First-principles data

We ran DD-RSH-CAM on Sb on Ga's site in Ga8SbAs7 (F-43m) (site 16e at 0.62 0.62 0.62) (remark: further charges may be stable) and found that its ε(2+/1+) − E_v is 0.57 eV, its E_c − ε(2+/1+) is 0.45 eV, its ε(1+/0) − E_v is 0.88 eV and its E_c − ε(1+/0) is 0.14 eV. When Sn substituting for In in CdInPS (No. 160) is calculated with HSE06, the ε(1+/0) − E_v is 1.56 eV and the E_c − ε(1+/0) is 0.01 eV.